Computed values

formula, case, method, remark, total ionisation cross section σ_ion for 50 eV electrons [Å²], total ionisation cross section σ_ion for 70 eV electrons [Å²], total ionisation cross section σ_ion for 100 eV electrons [Å²], total ionisation cross section σ_ion for 200 eV electrons [Å²], total ionisation cross section σ_ion for 500 eV electrons [Å²], total ionisation cross section σ_ion for 1000 eV electrons [Å²]
gaseous W(NtBu), name: (tert-butylimido)tungsten, binary-encounter-Bethe (BEB) theory on Hartree-Fock orbitals with an ωB97M-V threshold, not checked against measurements; Hartree-Fock's electronic state may differ from DFT's, 16.9, 17.7, 17.0, 13.4, 7.83, 4.74
gaseous AlH(NEt2), name: (diethylamido)hydridoaluminium, binary-encounter-Bethe (BEB) theory on Hartree-Fock orbitals with an ωB97M-V threshold, not checked against measurements, 15.9, 16.6, 15.9, 12.4, 7.13, 4.30
gaseous SrH, name: strontium monohydride, binary-encounter-Bethe (BEB) theory on Hartree-Fock orbitals with an ωB97M-V threshold, not checked against measurements, 7.04, 6.15, 5.12, 3.29, 1.65, 0.941
gaseous Mo(OH)2, name: dihydroxomolybdenum, binary-encounter-Bethe (BEB) theory on Hartree-Fock orbitals with an ωB97M-V threshold, not checked against measurements; Hartree-Fock's electronic state may differ from DFT's, 7.83, 8.46, 8.47, 7.08, 4.35, 2.69
gaseous Ta(OEt)4, name: tetraethoxotantalum, binary-encounter-Bethe (BEB) theory on Hartree-Fock orbitals with an ωB97M-V threshold, not checked against measurements; Hartree-Fock's electronic state may differ from DFT's, 28.4, 31.0, 30.9, 25.3, 15.2, 9.31
gaseous TaF2(NH2), name: amidodifluorotantalum, binary-encounter-Bethe (BEB) theory on Hartree-Fock orbitals with an ωB97M-V threshold, not checked against measurements; Hartree-Fock's electronic state may differ from DFT's, 8.12, 8.81, 8.85, 7.47, 4.66, 2.90
gaseous Mo(OMe)4, name: tetramethoxomolybdenum, binary-encounter-Bethe (BEB) theory on Hartree-Fock orbitals with an ωB97M-V threshold, not checked against measurements; its ionization threshold is unsure; Hartree-Fock's electronic state may differ from DFT's; a ground state's spin is unsure, 19.7, 21.6, 21.7, 18.0, 11.0, 6.74
gaseous ZnH(NMe2), name: (dimethylamido)hydridozinc, binary-encounter-Bethe (BEB) theory on Hartree-Fock orbitals with an ωB97M-V threshold, not checked against measurements, 10.5, 11.2, 11.0, 9.05, 5.62, 3.53